Computed values

formula & symmetry & system & method & remark & result \\
\hline
gas-phase SbO⁺ production via e⁻ + SbO(OH) → SbO⁺ + OH + 2e⁻ & - & - & CCSD(T)//ωB97X-D3(BJ) & not checked against measurements & E$_{th}$ (thermochemical, 0 K) 11.68 eV \\
melt-quenched amorphous InGaZnO$_4$ (quench rate 270 K/ps) & - & Zn atom (bonded to 4 O; to 5 O without the defect; 2.57 Å from the defect) at an O vacancy (charge 0; the missing O was bonded to 2 In and 2 Zn; nearest metals Zn at 1.7 Å, In at 1.9 Å, In at 2.1 Å, Zn at 2.6 Å and Zn at 3.2 Å) & r2SCAN & such values missed their lab check; a learned potential made the glass & ⁶⁷Zn quadrupole coupling C_Q (eQV_zz/h) -15.4 MHz; quadrupole asymmetry parameter η 0.82 \\
tetragonal lead titanate & P4mm & tantalum interstitial & HSE06 & a lower state may be missing; a less sure level; an unsure finite-size correction; the guest may have taken a host atom's site; this method missed its lab check on levels & E$_{ZPL}$ (hole capture, initial charge +4) 1.84 eV; lattice reorganization energy λ (h⁺ capture, initial q = +4) 0.92 eV; ⟨ħω⟩ (h⁺ capture, initial q = +4) 69 meV; lower bound on the Huang–Rhys factor S for hole capture in charge state +4 13.4; crossing-point barrier for nonradiative multiphonon hole capture by the center in charge state +4 0.23 eV; E$_{em}$ (radiative h⁺ capture, initial charge +4) 0.92 eV \\
monolayer MoS2 on a polar monolayer of α-In2Se3-type Al2Se3 & - & 2×2 on √3×√3 cells, rotated by 30°, the polar layer strained to fit, the polar layer's dipole away from MoS2, which lies on its sixfold side & rev-vdW-DF2 & not checked against measurements & VBO (MoS$_2$ − polar layer) 0.283 eV; valence band maximum of MoS$_2$ relative to the vacuum level below the polar layer -4.267 eV; conduction band edge difference (MoS$_2$ minus polar layer) 0.608 eV; conduction-band minimum (CBM) energy of MoS$_2$, with the vacuum level below the polar layer set to zero -2.513 eV \\
thermal ALD of Mo3Si on Si-terminated Mo3Si(110) from Mo((CH3)3CN)2(N(CH3)2)2, then SiH3N(CH3)2 & - & doses: 10 Pa for 2 s then 100 Pa for 10 s, with 5 s purges & a mean-field microkinetic model on r2SCAN+rVV10//rev-vdW-DF2 (worse than guessing on published processes) & this model missed its lab check; growth from the precursor alone may be false; the model has no sink for the precursor's carbon, so any that stays limits growth; saturation is unsure, as dense layers rebuild the surface; self-limited growth, off the film's composition, with solid C favoured & net growth per cycle of molybdenum at a deposition temperature of 400 °C 19 atoms/nm²; net growth per cycle of silicon at a deposition temperature of 400 °C 38 atoms/nm² \\
bare C54-TiSi2(001) & - & surface Ti atom (bonded to 7 Si, and to F of the adsorbate; level with the adsorbate-free surface's top heavy atom; one of 2 alike) beside reacted octafluorocyclobutane (split into F (on Ti), C4F5 (on Ti) and 2 × F (on Si and Ti)), coverage 0.64 per nm² & r2SCAN on r2SCAN+rVV10 geometries & the thin slab distorts; the surface is metastable, as it has a lower form; other products may be lower & ground-state partial charge on Ti from Bader analysis 1.32 e; Ti Bader charge (core-hole state, incl. hole charge) 0.92 e \\
dissociation of adsorbed SiCl$_4$ into adsorbed SiCl$_3$ and Cl on Mo(321) & - & - & r2SCAN+rVV10//rev-vdW-DF2 & not checked against measurements & reaction energy E$_{rxn}$, non-interacting separate adsorbates -2.26 eV \\
bond-breaking step that turns adsorbed CH$_3$I into adsorbed CH$_3$ plus iodine adatom on Al/Co-terminated CoAl(110) & - & - & harmonic transition-state theory on RPBE//rev-vdW-DF2 & the program warned about an electronic state & log10 of the forward rate constant in s⁻¹ at 200 °C 8.9; log10 of the forward rate constant in s⁻¹ at 300 °C 9.7; log10 of the forward rate constant in s⁻¹ at 400 °C 10.2; log10 of the backward rate constant in site⁻¹ s⁻¹ at 300 °C and unit coverages -2.5; log10 of the reaction probability per gas-surface collision at 300 °C -3.6 \\
amorphous SiO$_2$ surface model (OH coverage = 4.1 nm⁻²) & - & band of the Si-O stretch of OH bonded to Si (mixed with the motion of the slab's own bonds; the higher in wavenumber of 2 such; one mode per cell) at the reacting site before the step O-H* + SiH2I2 → O-SiH2I* + HI, cell area 1.5 nm² & r2SCAN+rVV10 & such values missed their lab check in r2SCAN+rVV10; one small patch, and a learned potential made the glass & harmonic vibrational wavenumber ν̃ 964 cm⁻¹; harmonic wavenumber with deuterium substituted for hydrogen 944 cm⁻¹ \\
amorphous GaZnO_x (Ga/Zn = 5/1) & - & O atom (bonded to 3 Ga; 2.76 Å from the defect) at an O vacancy (charge 0; the missing O was bonded to 3 Ga; nearest metals Ga at 1.5 Å, Ga at 1.6 Å, Ga at 2.2 Å, Ga at 3.4 Å and Ga at 3.7 Å) & r2SCAN & such values missed their lab check; a learned potential made the glass & ¹⁷O quadrupolar coupling constant C_Q 5.74 MHz; quadrupole asymmetry parameter η 0.21 \\
aqueous conversion of [PbCl4(H2O)]²⁻ (roughly square pyramidal, singlet) to [PbCl4]²⁻ (seesaw, singlet) & - & any H2O consumed or released counted as liquid water & PBE0-D3(BJ)/SMD//B3LYP-D4 with no outer waters & not checked against measurements & ΔG° at 25 °C -25.9 kJ/mol \\
SiMe2(NMe2)2 adsorbed on fluorinated monoclinic HfO2(001), with 7.6 bridging F per nm² & - & adsorbed without dissociation, 0.95/nm² & r2SCAN+rVV10 & one of several forms of this termination; the surface is metastable, as it has a lower form & deformation energy of the surface 0.44 eV; deformation energy of the adsorbate 0.52 eV; interaction energy between the distorted adsorbate and distorted surface -2.31 eV; adsorption energy contribution from nonlocal vdW correlation -0.71 eV \\
surface step Ru(CH$_2$CHCHCH$_2$)* + O* → Ru(CH$_2$CHCHCH)* + OH* on the (0001) face of ruthenium & - & - & optB88-vdW//rev-vdW-DF2 & the same calculation in rev-vdW-DF2 missed its lab check & E$_{TS}$ − E$_{IS}$, with the reactants adsorbed separately as the initial state 1.54 eV \\
rhodium silicide (RhSi) & Pnma & (102) face, outer planes as cut: Si/Rh/Rh/Si at depths of 0.0/0.6/1.1/1.7 Å, axes: 5.6 × 3.1 × 6.4 Å & RPBE//rev-vdW-DF2 & not checked against measurements & surface energy 2.15 J/m2 \\
Co segregated to the Σ11 (332)[1$\bar{1}$0] symmetric tilt GB in face-centred cubic Cu & - & GB solute coverage = 0.83 atoms nm⁻² & RPBE & the same calculation in r2SCAN missed its lab check; the solute's site lies off the boundary plane & lowest segregation energy E$_{seg}$,min with respect to the most stable solute site in bulk Cu (negative if bound) 0.00 eV \\
amorphous Al$_2$O$_3$ surface with an F coverage of 7.2 nm⁻² & - & reaction Al(C2H5)2* + F* + Zn(C2H5)2(g) → Al(C2H5)3* + ZnF(C2H5)(g) at a top Al atom (originally bonded to 2 O and 2 F), 1.11 nm² surface cell & ωB97M-V//r2SCAN+rVV10 & not checked against measurements; a state may be metastable; one patch of a glass that a learned potential made; the surface is metastable, as it has a lower form & ΔE$_{rxn}$ for the ligand-uptake step 2.14 eV \\
zinc-blende InP & F-43m & vacancy of P next to interstitial H, charge 0, atom: In with 3 P at 2.59 to 2.72 Å and 1 In at 3.07 Å, 2.2 Å from the defect & r2SCAN ΔSCF & such values missed their lab check, which had only other elements; one k-point can split like atoms by about 0.3 eV & In 3d core-level shift (CLS) referenced to the ideal bulk crystal -0.19 eV; initial-state In 3d binding-energy shift with respect to the pristine crystal -0.03 eV; final-state relaxation contribution to the In 3d BE shift from the perfect-lattice value -0.16 eV \\
α-aluminum fluoride & R$\bar{3}$c & chromium interstitial & r2SCAN with HSE06 band edges & a lower state may be missing; less sure for a partly filled d or f shell; the host's gap may be too narrow; the guest may have taken a host atom's site & charge-state transition level (+1/−1) referenced to the VBM 9.44 eV; charge-state transition level (+1/−1) under the CBM 1.08 eV \\
hafnium silicate (HfSiO$_4$) & I4$_1$/amd & vacant hafnium site, charge +1, spin 1/2, about C1 symmetry, nucleus: O with 1 Si at 1.70 Å and 1 Hf at 2.34 Å, with the most spin & PBEsol on HSE06 geometries & the state is in doubt & a$_{iso}$(¹⁷O) -18.4 MHz; anisotropic ¹⁷O hyperfine coupling constant b (A∥ = a + 2b) -90.2 MHz; ¹⁷O quadrupolar coupling constant C$_Q$ -8.82 MHz; site spin magnetisation (Voronoi-cell integration) 0.614 electrons \\
HfAl$_2$O$_5$ glass & - & reaction Hf-O + HF → Hf-F + H-O of one molecule with one Hf-O bond, at one 2.01 Å bond chosen for a low-lying TS, where the attacked Hf has 6 O neighbors and the leaving O has 2 Al and 1 Hf, at 107° and 136° to the bond & PBE0-D3(BJ) on r2SCAN+rVV10 geometries & the same calculation in r2SCAN+rVV10 missed its lab check on reaction energies; a learned potential made the glass; other bonds change too; the search is unsure in glasses with a metal; the molecule falls apart with no barrier; the attacked bond doesn't fully break & overall reaction energy from the free gas molecule and guest-free glass to the product (negative if downhill) -0.12 eV \\
the reaction BH* → B* + H* on Rh(111) precovered with 13.9 F per nm² & - & 1.01 nm² cell & harmonic transition-state theory on optB88-vdW//rev-vdW-DF2 & the same calculation in rev-vdW-DF2 missed its lab check on clean surfaces' barriers; an adsorbed state may be short-lived; only an estimate, as no saddle converged & log10 of the forward rate constant in s⁻¹ at 200 °C -8.4; log10 of the forward rate constant in s⁻¹ at 300 °C -4.6; log10 of the forward rate constant in s⁻¹ at 400 °C -2.0 \\
AlN (wurtzite), Mg content 25% and Ta content 12.5% of cation sites & - & (0001) layer under equibiaxial strain of +2%, one Al$_{30}$Mg$_{12}$Ta$_6$N$_{48}$ special quasi-random cell, domain-wall-free polarity inversion through the h-BN-like layered structure & r2SCAN & the same calculation in r2SCAN+rVV10 missed its lab check; real films switch at far lower fields & forward intrinsic coercive field (maximum-slope estimate from the switching path) 12.6 MV/cm; intrinsic coercive field for backward switching, from the steepest slope of the energy path 11.3 MV/cm \\
interstitial H in amorphous In-Ga oxide (In:Ga = 2:1) & - & mean over sites & HSE06 & a learned potential made the glass; not checked against measurements; leaves out levels buried in the valence band, so may be too shallow; some of its traps are shallow in r2SCAN, and may ionise in a larger cell & filled Kohn-Sham defect level relative to the conduction band minimum (charge -1, as a hydroxyl beside two trapped electrons) -0.80 eV \\
CO adsorbed on Si(111), with one H on each top Si atom & - & coverage 0.87 per nm², intact & HSE06-D3//r2SCAN+rVV10 & not checked against measurements & adsorbate binding energy E$_b$ (more negative = stronger binding) -0.11 eV \\
cubic boron arsenide & F$\bar{4}$3m & fluorine on the arsenic site, q = +1, spin 1/2, with off-center relaxation of F, defects at 1×10²⁶ m⁻³, phonon-electron scattering omitted & PBEsol (partly with r2SCAN force constants) + T-matrix and Boltzmann transport & the same calculation in r2SCAN missed its lab check on dopants that give free carriers; leaves out scattering by the defect's spin or reorientation; from a small supercell, whose images affect the defect strongly & mean defect-induced phonon scattering rate at 1.5 THz 2.3 ns⁻¹; mean defect-induced phonon scattering rate at 2 THz 8.9 ns⁻¹; mean defect-induced phonon scattering rate at 3 THz 110 ns⁻¹; mean defect-induced phonon scattering rate at 4 THz 140 ns⁻¹; mean defect-induced phonon scattering rate at 6 THz 100 ns⁻¹; mean defect-induced phonon scattering rate at 8 THz 91 ns⁻¹ \\
ReOF + F channel of gas-phase ReOF$_2$ dissociation & - & - & PBE0-D3(BJ)//ωB97X-D3(BJ) & not checked against measurements & dissociation energy at 0 K 5.39 eV \\
pristine Co(0001) & - & surface Co atom (bonded to H and 9 Co, and to B of the adsorbate; level with the adsorbate-free surface's top heavy atom; one of 2 alike) beside reacted B2H6 (split into B2H5 (on Co) and H (on Co)), coverage 1.19 × 10¹⁴ cm⁻² & PBEsol ΔSCF on r2SCAN+rVV10 geometries & its lab check passed, but had no case like this; other products may be lower; about the mean of a spin-split line & XPS chemical shift of Co 2p3/2 from the substrate component -0.02 eV \\
In-Ga-Zn oxide (amorphous, 4:2:3 metal atomic ratio) & - & O atom (bonded to 2 In and 2 Zn; 3.24 Å from the defect) at an O vacancy (charge +2; the missing O was bonded to 2 In and 2 Zn; nearest metals In at 2.2 Å, Zn at 2.3 Å, Zn at 2.4 Å, In at 2.5 Å and In at 3.4 Å) & r2SCAN & such values missed their lab check; a learned potential made the glass; the sign means little, as η is near 1 & ¹⁷O quadrupolar coupling constant C_Q -1.53 MHz; quadrupole asymmetry parameter η 0.96 \\
H_O in a-GaZnO (Ga:Zn = 1:2) & - & average of 6 sites, each surrounded by 1 Ga + 3 Zn & HSE06 & a learned potential made the glass; not checked against measurements & energy of reaction per H for incorporation of H from H$_2$ gas into the vacancy, q = 0 before and +1 after filling, E$_F$ at CBM (negative = exothermic) -0.17 eV; energy of reaction per H for incorporation of H from H$_2$ gas into the vacancy, q = +2 before and +1 after filling, E$_F$ at CBM (negative = exothermic) -0.99 eV \\
amorphous Ta$_2$O$_5$ film surface with an areal OH density of 4.7/nm² & - & H2O adsorbed on a full inhibitor layer of acetic acid (bound by AcOH + OH* → C2H3O2* + H2O; 3.9 per nm²), 1.27 nm² supercell & transition-state theory on r2SCAN+rVV10 & this method missed its lab check on layers' densities and losses; includes a rearrangement of the surface; one patch of a glass that a learned potential made; the reference surface relaxed to a lower form; the slab has a lower form & Arrhenius desorption activation energy of the intact molecule at 250 °C 1.03 eV; lg(A/s⁻¹) for desorption of the undissociated molecule, T = 250 °C 17.3; log10 k$_{des}$ (k$_{des}$ in s⁻¹) for desorption of the intact molecule at 150 °C 5.0; log10 k$_{des}$ (k$_{des}$ in s⁻¹) for desorption of the intact molecule at 250 °C 7.4; log10 k$_{des}$ (k$_{des}$ in s⁻¹) for desorption of the intact molecule at 350 °C 9.0; log10 k$_{des}$ (k$_{des}$ in s⁻¹) for desorption of the intact molecule at 450 °C 10.1 \\
Ni2 cluster adsorbed on clean AlN(10$\bar{1}$0) & - & lowest-energy isomer identified, without surface reaction & rev-vdW-DF2 & the same calculation in r2SCAN+rVV10 missed its lab check; the program warned about an electronic state & average binding energy per atom of the supported cluster, free-atom reference (positive = bound) 3.50 eV \\
Si on C's site near the interface of SiO2 on 4H-SiC(1-100) & - & 0.2 Å into the amorphous SiO2 from interface 1, at a site bonded to 1 O + 3 Si & HSE06 & one site in one model & M$_{tot}$ (spin) for charge state -1 1 Bohr magnetons; nearest-neighbour distance of the Si atom (Si–O), q = -1 1.692 Å; Q(Si) from IAO analysis, charge state -1 0.19 e; largest atomic Hirshfeld spin population, on Si, charge state -1 0.30 Bohr magnetons \\